- TaRu2 [Cmmm]: HSE06 frequency of the lowest Γ-point optical mode (negative values denote imaginary frequencies) 93.89 1/cm
- β-MgAgSb [P4/nmm], +2.25% biaxial strain in the (100) plane: CHGNet 0.3.0 (machine-learned potential) frequency of the lowest Γ-point optical mode (negative values denote imaginary frequencies) 41.77 1/cm
- Nb2PbC [P63/mmc]: HSE06 frequency of the lowest Γ-point optical mode (negative values denote imaginary frequencies) 51.43 1/cm
- BaAl2Se2Te2 [Cccm], +1% uniaxial strain along [100]: PBEsol frequency of the lowest Γ-point optical mode (negative values denote imaginary frequencies) 27.70 1/cm, average ε∞ 6.349, n∞ (orientational average) 2.520
- rhombohedral erbium thallium selenide (ErTlSe₂) [R-3m, rhombohedral]: PBEsol frequency of the lowest Γ-point optical mode (negative values denote imaginary frequencies) 46.05 1/cm
- monoclinic sodium palladium oxide (Na₂PdO₃) [C2/m, monoclinic]: r²SCAN frequency of the lowest Γ-point optical mode (negative values denote imaginary frequencies) 142.0 1/cm, average ε∞ 5.567, n∞ (orientational average) 2.359
- MnCuZn6 [P4/mmm], -1% biaxial strain in the (001) plane: HSE06 frequency of the lowest Γ-point optical mode (negative values denote imaginary frequencies) 82.71 1/cm
- Zn2PdNi [P4/mmm]: r²SCAN frequency of the lowest Γ-point optical mode (negative values denote imaginary frequencies) 114.7 1/cm